DFT results

Q: What does r²SCAN give for GaAl2N2P (space group P21)?
A: The G_Hill is 88.05 GPa, the Young's modulus (Voigt–Reuss–Hill average) is 221.8 GPa, the Poisson's ratio from the Hill-averaged bulk and shear moduli is 0.260, the calculated Vickers hardness (empirical relation) is 13.29 GPa and the longitudinal wave velocity of the polycrystalline aggregate is 8.455 km/s.

Task: estimate the MACE-MPA-0 (machine-learned potential) result for Ba3CaIr2Ag2N2 (space group Fmmm).
Answer: G_Hill 22.39 GPa, Young's modulus (Voigt–Reuss–Hill average) 57.66 GPa, maximum phonon frequency at Γ (simulation cell) 560.7 1/cm, formation energy referenced to the P4/mmm phases of Ba2IrAgN and Ca2IrAgN 33.78 meV atom⁻¹, Poisson's ratio from the Hill-averaged bulk and shear moduli 0.287 and longitudinal wave velocity of the polycrystalline aggregate 3.244 km/s

Task: estimate the PET-OMat-S (machine-learned potential) result for RbIrSe2 (space group R3m).
Answer: G_Hill 29.70 GPa, Young's modulus (Voigt–Reuss–Hill average) 75.18 GPa, C11 115.5 GPa, C12 36.71 GPa, C13 28.99 GPa and C33 74.15 GPa

Q: What does GGA-PBEsol give for In2GaN3 (space group Pm)?
A: The G_Hill is 64.08 GPa, the Young's modulus (Voigt–Reuss–Hill average) is 168.1 GPa, the Poisson's ratio from the Hill-averaged bulk and shear moduli is 0.311, the calculated Vickers hardness (empirical relation) is 9.676 GPa, the longitudinal wave velocity of the polycrystalline aggregate is 5.894 km/s and the transverse elastic wave velocity in the polycrystal is 3.085 km/s.